DFT results

formula; theory; result
R-3c InF3(10-11) on P43212 ZnP2(001), fit 2; r2SCAN+rVV10; "work of separation 0.951 J/m²; shortest distance across 1.94 Å; interface dipole 2.73 eV"
rhombohedral PtCoO2(0001)/tetragonal CuAl2(101) stack, lattice match 2; r2SCAN+rVV10; "work of separation 5.68 J/m²; shortest distance across 2.34 Å; contact potential 0.785 eV"
tetragonal BiOCl(001)/cubic BaTe(100) stack; r2SCAN+rVV10; "work of separation 0.260 J/m²; shortest distance across 3.27 Å; interface dipole 0.0994 eV"
cubic AgCl(110)/orthorhombic CaSnO3(100) stack, lattice match 2; r2SCAN+rVV10; "work of separation 1.27 J/m²; shortest distance across 2.10 Å; interface dipole -0.323 eV"
orthorhombic ZrPtGe(001)/tetragonal CoSn2(101) stack; r2SCAN+rVV10; "work of separation 2.23 J/m²; shortest distance across 2.48 Å; contact potential 0.161 eV"
orthorhombic BaCO3(100)/cubic CdTe(111)B stack; r2SCAN+rVV10; "work of separation 0.461 J/m²; shortest distance across 2.17 Å; interface dipole -1.44 eV"
TiO2(101) (I41/amd)/cubic Cs2SnCl6(110) stack; r2SCAN+rVV10; "work of separation 0.341 J/m²; shortest distance across 2.69 Å; interface dipole 0.271 eV"
cubic Pt(111)/cubic YMg(111) stack, lattice match 2; r2SCAN+rVV10; "work of separation 4.78 J/m²; shortest distance across 2.64 Å; contact potential 3.00 eV"